Computed values

According to r²SCAN-D4//ωB97X-D3(BJ), the gas-phase dissociative electron attachment e⁻ + Rh(allyl)(CO)2 → Rh(CO)2 + allyl⁻ (remark: not checked against measurements) has a 0 K thermochemical threshold energy of 2.83 eV. At the CCSD(T)//ωB97X-D3(BJ) level, the reaction SF3Br(g) + e⁻ → SF2Br⁺(g) + F(g) + 2e⁻ (remark: not checked against measurements) shows a 0 K thermochemical threshold energy of 11.69 eV.